[DFT-r2SCAN] Na₂IrO₄ [C2/c, #15]: magnetization M = 0.00 Bohr magnetons per atom